Computed values

Crystal; System; Theory; Distance from the Mn atom to its nearest neighbour, Se (charge -2) [Å]; Displacement of the Mn atom from the lattice site (charge -2) [Å]
2H-Se₂W; Mn_W defect; DD-RSH-CAM; 2.60; 0.07